Simulation summary

[r2SCAN ΔSCF] amorphous oxide of In and Zn in the atomic ratio 2:1, O atom (of a hydroxyl; neighbours In at 2.19 Å (which has 5 O), In at 2.25 Å (6 O), In at 2.42 Å (6 O); H at 0.979 Å; 0.98 Å from the defect) at an O vacancy holding two H (charge +2; as one H on metal and a hydroxyl; the missing O was bonded to 4 In; nearest metals In at 2.1 Å, In at 2.2 Å, In at 2.7 Å, In at 3.1 Å and In at 3.5 Å) (remark: a learned potential made the glass; without the cell's charged background, about 0.2 eV higher per unit of positive charge): O 1s binding energy relative to the average for oxygen in the defect-free film = 1.44 eV
[r2SCAN ΔSCF] alpha-Al2O3 (R-3c), Zn on Al's site next to interstitial H, charge 0, atom: O with 1 H at 0.99 Å, 3 Al at 1.88 to 2.11 Å and 1 Zn at 2.40 Å, 1.0 Å from the defect (remark: such values missed their lab check): O 1s core-level binding energy shift from the defect-free crystal = 1.87 eV, O 1s initial-state CLS vs. defect-free bulk = 1.71 eV, final-state term of the O 1s CLS (referenced to the defect-free bulk) = 0.16 eV
[HSE06 ΔSCF on r2SCAN geometries] InGaZnO₄ (amorphous, quench rate = 270 K/ps), O atom (neighbours In at 2.11 Å (which has 5 O), In at 2.25 Å (6 O), In at 2.27 Å (6 O), In at 2.39 Å (6 O)), defect-free, quenched sample 3 (remark: not checked against measurements; a learned potential made the glass): O 1s binding energy relative to the average for oxygen in the defect-free film = -0.29 eV
[r2SCAN ΔSCF on HSE06 geometries] a-Al₂O₃ on a-In₃GaZn₂O₈, O atom (bonded to 1 H at 1.00 Å, 1 Al at 2.04 Å and 2 In at 2.16 to 2.48 Å; bonded to the added H; 0.7 Å into the amorphous In3GaZn2O8 from the interface) at an O vacancy with added 2 H (charge +3; spin moment 1 μB; 1.9 Å into the amorphous In3GaZn2O8 from the interface) in a stack (remark: atoms' shifts narrowly missed their lab check; one small model of the interface; the mean of any spin-split line; includes a wider rearrangement of the stack; the passivant doesn't stay bonded at the defect): core-level shift (CLS) of O 1s from its mean binding energy inside the pristine (defect-free) amorphous In₃GaZn₂O₈ = 1.66 eV
[r2SCAN ΔSCF] amorphous HfO₂ capacitor with W(110) electrodes and 6.2 excess O atoms per nm², O atom (bonded to 3 Hf at 2.07 to 2.23 Å; 5.0 Å into the amorphous HfO2 from the electrode's outer plane) in a stack (remark: atoms' shifts narrowly missed their lab check; one small model of the interface; the stack has a lower, rebuilt form; the shift's zero is unsure by a few tenths of an eV): O 1s XPS chemical shift referenced to the average binding energy of amorphous HfO₂ sites 3 to 5.5 Å from the metal = -0.18 eV
[HSE06 ΔSCF on r2SCAN geometries] amorphous InGaZnO_x (In/Ga/Zn molar ratio 2/1/2), O atom (neighbours Zn at 2.00 Å (which has 4 O), Zn at 2.02 Å (4 O), In at 2.18 Å (5 O), In at 2.25 Å (6 O); 2.7 Å from the defect) at an O vacancy (charge 0; the missing O was bonded to 2 Ga and 1 Zn; nearest metals Ga at 1.4 Å, Ga at 1.7 Å, Zn at 2.0 Å, Zn at 3.0 Å and In at 3.2 Å) (remark: not checked against measurements; a learned potential made the glass): O 1s binding energy relative to the average for oxygen in the defect-free film = 0.10 eV
[HSE06 ΔSCF on r2SCAN geometries] α-quartz silica, Mg-P pair (Mg_{Si}–P_{Si}), charge -1, atom: O with 1 P at 1.47 Å and 1 Mg at 1.97 Å, 1.5 Å from the defect (remark: such values missed their lab check): O 1s core-level binding energy shift from the defect-free crystal = -1.17 eV
[PBEsol ΔSCF on HSE06 geometries] a-HfO₂ on a-SiO₂, O atom (bonded to 3 Hf at 2.04 to 2.09 Å; 2.2 Å from the defect's centre; 5.2 Å into the amorphous HfO2 from the interface) at an O vacancy (charge +1; spin moment 1 μB; 5.5 Å into the amorphous HfO2 from the interface) in a stack (remark: atoms' shifts narrowly missed their lab check; one small model of the interface; the mean of any spin-split line): change in the same atom's O 1s binding energy on introducing the defect = 0.30 eV
[LAK ΔSCF on r2SCAN geometries] amorphous InGaZnO_x (In/Ga/Zn molar ratio 1/1/2), O atom (neighbours Ga at 1.95 Å (which has 4 O), Zn at 2.05 Å (4 O), Ga at 2.14 Å (3 O), Ga at 2.19 Å (5 O); 2.92 Å from the defect) at an O vacancy (charge 0; the missing O was bonded to 2 Ga and 1 Zn; nearest metals Ga at 1.5 Å, Ga at 1.8 Å, Ga at 3.2 Å, Zn at 3.3 Å and Zn at 3.4 Å) (remark: not checked against measurements; a learned potential made the glass; includes a lasting rearrangement of the glass): O 1s binding energy relative to the average for oxygen in the defect-free film = 0.78 eV
[PBEsol ΔSCF on r2SCAN+rVV10 geometries] clean (010) face of orthorhombic NiSi (Pnma, shortest axis b), O atom (bonded to H and C, and to Si of the surface) of intact adsorbed MeOH, coverage 0.89 per nm² (remark: not checked against measurements; the thin slab distorts; the surface is metastable, as it has a lower form): core-level O 1s binding-energy shift (relative to O bonded to H and C in gaseous MeOH, after adding the adsorbate-free surface's work function) = -0.37 eV
[r2SCAN ΔSCF] diamond-cubic germanium (Fd3̄m), substitutional O, at the measured lattice, charge 0, atom: O with 2 Ge at 1.85 Å, part of the defect (remark: such values missed their lab check; one k-point can split like atoms by about 0.3 eV): O 1s binding energy minus that of interstitial oxygen in charge state 0 = 0.08 eV, initial-state contribution to the O 1s core-level shift relative to interstitial O in charge state 0 = 0.40 eV, final-state component of the O 1s CLS (vs. O_i with q = 0) = -0.32 eV
[r2SCAN ΔSCF] amorphous In-Ga-Zn oxide (In:Ga:Zn = 10:1:1), hydroxyl's O at interstitial H (charge +1) (remark: a learned potential made the glass; without the cell's charged background, about 0.2 eV higher per unit of positive charge; some sites aren't minima in HSE06; some sites include a lasting rearrangement of the glass): average O 1s binding energy shift of 15 sites with respect to the O average in the defect-free film = 1.59 eV, O 1s binding energy minus its mean over O atoms in the defect-free film, lowest of 15 sites = 0.79 eV, maximum ΔE_B(O 1s) over 15 sites, referenced to the mean for O in the defect-free film = 2.32 eV, O 1s XPS binding-energy shift from the element's average in the defect-free film (mean over the 4 sites 2-fold coordinated by In) = 1.47 eV, O 1s core-level binding energy shift relative to the O average in the defect-free film, averaged over the 4 sites bonded to 2 In and 1 Zn = 1.68 eV, O 1s XPS binding-energy shift from the element's average in the defect-free film (mean over the 7 sites 3-fold coordinated by In) = 1.61 eV